DFT results

Mn₂C (space group I4/mcm, #140) | LDA | N(E) within ~0.2 eV of E_F: 1.194 states/eV per atom | highest spin moment of any atom: 0.000 Bohr magnetons